{"formula": "α-gallium mononitride", "case": "Mn substitutional on Ga paired with a Zn substitutional on Ga, charge +1, spin 1, about Cs symmetry, nucleus: Ga with 4 N at 1.93 to 2.02 Å, 3.2 Å from the atom with the most spin, mean of 2 alike", "xc": "PBEsol on HSE06 geometries", "remark": "the isotropic part lacks core polarization", "gallium-69 contact hyperfine constant [MHz]": 26.0, "⁶⁹Ga anisotropic hyperfine parameter b (A∥ = a + 2b) [MHz]": 2.48}